Calculated properties

## Rb2Ag2HfO4 in No. 21
revTPSS results
me*: 0.43 mₑ

## Ga2Al3P5 in No. 160, under uniaxial strain of +2.4% in the [11-20] direction
PBEsol results
hole conductivity effective mass (directional harmonic mean): 0.299 mₑ
strain energy per atom: 4.452 meV/atom
σ_uniaxial (tensile > 0): 2.938 GPa

## ZrRuSi4C6 in No. 25
HSE06 results
remark: doubtful: it includes the strain energy of another functional's geometry
ΔHf: 0.0 eV/atom

## OsTlBr6 in R-3m
HSE06 results
largest local magnetic moment (spin contribution): 2.118 Bohr magnetons

## Cs2SiS3 in No. 12, under uniaxial strain of +2% in the [100] direction
PET-OMat-S (machine-learned potential) results
mean atomic volume: 35 Å³/atom

## cubic double perovskite Sr2WCdO6 in Fm-3m
HSE06 results
me*: 2.00 mₑ

## SbGa3Se4Te2 in No. 8, under uniaxial strain of +0.8% in the [100] direction
PBEsol results
me*: 0.46 mₑ

## CuIn8 in No. 139, at a pressure of 2 GPa
PBEsol results
electronic density of states near the Fermi level (within about 0.2 eV): 0.402 states/eV per atom

## WMoRu2 in No. 123
SevenNet-l3i5 (machine-learned potential) results
ΔHf: 0.0 eV/atom

## Pb2FeMoO6 in No. 87
PBEsol results
calculated electronic band gap: 0.0 eV

## Zr4PtCu in No. 97
LDA results
electronic density of states near the Fermi level (within about 0.2 eV): 1.127 states/eV per atom

## HgCdSTe in No. 160, biaxial ε∥ = +2%, (0001) plane
r2SCAN results
unit-cell parameter a: 4.510 Å
cell parameter along the c axis: 21.28 Å
density: 6.279 g/cm^3
mean NN distance: 2.642 Å
smallest first-neighbour distance of mercury: 2.695 Å
maximum first-shell Hg–neighbour separation r_max: 2.826 Å

## Cd2SnPbPAs3 in No. 1, (001) in-plane biaxial strain of +3%, no out-of-plane cell relaxation
PET-OMat-S (machine-learned potential) results
strain energy per atom: 15.26 meV/atom
average in-plane normal stress (+ tensile, − compressive): 2.583 GPa

## ZrAuCuIn in No. 216
HSE06 results
electronic density of states near the Fermi level (within about 0.2 eV): 0.307 states/eV per atom

## HfAg3 in No. 221
SevenNet-0 (machine-learned potential) results
aggregate compressional wave velocity VP: 3.534 km/s
vt (polycrystal): 1.579 km/s
θD from elastic constants: 200.1 K

## FeCoPb in No. 194
TPSS results
net spin moment: 1.2 μB/atom